Q: What does DFT (r2SCAN) give for Ba2TiO3H [Immm]?
A: The atomic volume is 15.3 A^3/atom.

Task: estimate the EAM (force field) result for Pt10NiPd intermetallic [P2/m].
Answer: atomic volume 15.1 A^3/atom

Q: What does hybrid DFT (HSE06) give for As2 Ba1 O6 [C2/c] (+1.5% [001] uniaxial strain)?
A: The theoretical minimum direct band gap is 4.929 eV, the strain-induced change in total energy is 1.265 meV atom⁻¹ and the uniaxial stress (tension positive) is 2.029 GPa.

Q: What does MACE-MPA-0 (machine-learned potential) give for Co7RhNi2 intermetallic [P3m1]?
A: The formation enthalpy is 0.04 eV atom⁻¹.